DFT results

PET-MAD-S 1.6 (machine-learned potential) gives In3BP4 [Pmm2] (remark: without LO-TO splitting) a highest phonon wavenumber at q = 0 (without LO–TO splitting) of 642 1/cm.
HSE06 predicts that Mo6Ta [R-3m] has a near-Fermi-level density of states (DOS, window half-width ≈ 0.2 eV) of 0.349 states/eV per atom.
HSE06 gives Br4Cs3Fr [Cmmm] a calculated lowest direct band-gap energy E_dir of 5.333 eV.
PBEsol gives Cu3O4Sr [Cmmm] (-1% axial strain in the [010] direction) (remark: doubtful) a strain energy of 0.964 meV atom⁻¹ and a longitudinal stress in uniaxial tension (+) or compression (−) of -2.358 GPa.
PET-OMat-S (machine-learned potential) predicts that AlAuZr [F-43m] has a min. optical phonon freq. at Γ (imag. as negative) of 182.0 1/cm.
PBEsol predicts that 1T-tantalum diselenide (-1% axial strain in the [1-100] direction) has a near-Fermi-level density of states (DOS, window half-width ≈ 0.2 eV) of 0.518 states/eV per atom and an average Fermi velocity of 5.275 10⁵ m/s.
vdW-DF-C09 predicts that PS [C2/c] (remark: without LO-TO splitting) has a highest phonon wavenumber at q = 0 (without LO–TO splitting) of 442 1/cm.
HSE06 gives AgLu2Sc3Se8 [R3m] (remark: without LO-TO splitting) a highest phonon wavenumber at q = 0 (without LO–TO splitting) of 284 1/cm.
HSE06 predicts that Cu2Sc3Zr [P4/mmm] (biaxial ε_∥ = -1.2%, (001) plane) has a near-Fermi-level density of states (DOS, window half-width ≈ 0.2 eV) of 0.752 states/eV per atom, a strain energy of 2.561 meV atom⁻¹ and an average in-plane stress (tensile positive) of -1.806 GPa.
PET-OMAD-S (machine-learned potential) gives Si5CGe4 [I-4m2] a bulk modulus of 92 GPa.
r2SCAN gives AlMoPd6 [P4/mmm] a density of 10.73 g/cm³, a mean distance to the closest neighbouring atom of 2.748 Å, a lattice constant a of 3.889 Å, a c lattice constant of 7.787 Å and an average nearest-neighbor distance at the 12-coordinate Pd site of 2.751 Å.
PBEsol predicts that PtSb2Sr [Cmmm] has a formation energy from the elements of -0.73 eV per atom.
r2SCAN+SOC gives NbSiTa [Fmmm] a near-Fermi-level density of states (DOS, window half-width ≈ 0.2 eV) of 0.515 states/eV per atom.
HSE06 gives GeO8Si2Sn [Cmmm] a calculated lowest direct band-gap energy E_dir of 4.667 eV.
PET-OMAD-S (machine-learned potential) gives CaGePRh2 [I4mm] a formation energy from the elements of -0.96 eV per atom.
PBEsol gives Cu4Nb3O12Ta [C2] a VRH shear modulus G of 24.28 GPa, a Hill Young's modulus E_H of 61.58 GPa, a highest Γ-point phonon frequency of the simulation cell of 881.8 1/cm, an energy relative to the composition-weighted average of CuNbO3 and CuTaO3 in their C2/m forms of -1.436 meV atom⁻¹, a ν_H of 0.268 and an aggregate compressional wave velocity V_P of 3.751 km s⁻¹.
HSE06 predicts that Al3Ga5Sb8 [Amm2] has a volume per atom of 29.1 Å³/atom.
r2SCAN gives GaO6PSr2 [Fm-3m] an average electron effective mass of 0.26 m0.
PET-MAD-S 1.6 (machine-learned potential) predicts that Ca3OSi [Imma] (remark: without LO-TO splitting) has a highest phonon wavenumber at q = 0 (without LO–TO splitting) of 397 1/cm.
r2SCAN gives AgCuLaSr [F-43m] (with the lattice vectors of CaLaAgCu) a mean distance to the closest neighbouring atom of 3.182 Å and an average nearest-neighbor distance at the 8-coordinate Sr site of 3.182 Å.
PBEsol predicts that Fe3VZr2 [R-3m] has a speed of sound (shear waves, polycrystal) of 2.723 km s⁻¹ and a Θ_D (elastic) of 378.1 K.
rVV10+SOC predicts that FeMnTe2 [P-4m2] has a near-Fermi-level density of states (DOS, window half-width ≈ 0.2 eV) of 0.520 states/eV per atom, a maximum atom-resolved spin moment of 2.228 μB and a maximum magnitude of the site-projected orbital moment of 0.074 μB.
PBEsol gives NbV [Fd-3m] a min. optical phonon freq. at Γ (imag. as negative) of 185.8 1/cm.
PBEsol predicts that AgBHg2S2Se2 [Pmn2_1] has an average electron effective mass of 0.05 m0.